{"compound": "hexagonal Hf5Ge3", "space_group": "P63/mcm, No. 193", "method": "v2-sregTM", "density of states within about 0.4 eV of the Fermi level [states/eV per atom]": 0.493}
{"compound": "tetragonal Ru4NiPt3Al8", "space_group": "I4/mmm, No. 139", "method": "WC", "density of states within about 0.4 eV of the Fermi level [states/eV per atom]": 0.218}
{"compound": "FePt2", "space_group": "I41/amd", "system": "no spin", "method": "HSE06", "density of states within about 0.4 eV of the Fermi level [states/eV per atom]": 0.840, "energy relative to the ferromagnetic start [meV per Fe atom]": 3150}
{"compound": "orthorhombic Pt2NiCu9", "space_group": "Cmmm, No. 65", "method": "PBEsol", "density of states within about 0.4 eV of the Fermi level [states/eV per atom]": 0.591}
{"compound": "tetragonal UNi2Ge2", "space_group": "I4/mmm, No. 139", "system": "+1% equibiaxial strain in (100)", "method": "HSE06", "density of states within about 0.4 eV of the Fermi level [states/eV per atom]": 0.409, "largest spin moment on one atom [μB]": 2.095}
{"compound": "cubic Pd3Sn7", "space_group": "Im-3m, No. 229", "method": "TM", "remark": "doubtful", "density of states within about 0.4 eV of the Fermi level [states/eV per atom]": 0.521}
{"compound": "trigonal V2Sn3Se10", "space_group": "P-3m1, No. 164", "method": "HLE17", "density of states within about 0.4 eV of the Fermi level [states/eV per atom]": 0.428, "spin polarisation near the Fermi level [%]": 71.61, "largest spin moment on one atom [μB]": 2.186}
{"compound": "orthorhombic NbSnS4", "space_group": "Pmmn, No. 59", "method": "LDA", "density of states within about 0.4 eV of the Fermi level [states/eV per atom]": 0.523}
{"compound": "RuCo3Ni4Ge4", "space_group": "P3m1", "method": "mBEEF", "density of states within about 0.4 eV of the Fermi level [states/eV per atom]": 0.572, "spin polarisation near the Fermi level [%]": -14.29, "largest spin moment on one atom [μB]": 1.306}
{"compound": "Ti4RuFe3", "space_group": "I4/mmm", "system": "at 4 GPa", "method": "v2-sregTM", "remark": "doubtful: the average over energy may be far from the value at the Fermi level itself, and can even change the other way", "density of states within about 0.4 eV of the Fermi level [states/eV per atom]": 0.341}
{"compound": "trigonal In4Al2N3As3", "space_group": "P3m1, No. 156", "system": "pressurized to 1.5 GPa", "method": "r²SCAN+D4", "density of states within about 0.4 eV of the Fermi level [states/eV per atom]": 0.100}
{"compound": "hexagonal HfZrSbAs", "space_group": "P63mc, No. 186", "method": "mBEEF", "density of states within about 0.4 eV of the Fermi level [states/eV per atom]": 0.273, "energy relative to the P-6m2 order [meV/atom]": -0.775}